Simulation summary

- orthorhombic SrZrO3 (space group Pnma, orthorhombic), Ag_Zr, substituted fraction x = 1/8: r2SCAN a-axis lattice constant 5.834 Å, lattice parameter b 8.163 Å, cell parameter along the c axis 5.794 Å, ⟨dNN⟩ (dopant site, 6-fold coordination) 2.093 Å, lattice volume change on a per-atom basis -0.648 %
- (10-10) Zr3MnAl3Si2 surface (space group P-62m, hexagonal), film 5.7 angstroms in thickness: PBEsol+DMFT largest persistent d-electron local moment in the paramagnet 0.798 Bohr magnetons, largest instantaneous d-shell magnetic moment 2.020 Bohr magnetons, mass enhancement m*/m 1.319
- Mg2Cd3Se2Te3 (space group Imm2), (010) surface, 8.9 Å film: mBEEF ionization potential 5.97 eV
- ordered Ga0.25Al0.75Sb (space group Cc, monoclinic), neutral V_Al (site 3 of 3), supercell size: 32 atoms, reference: pure elements: r2SCAN defect formation enthalpy ΔHf 2.97 eV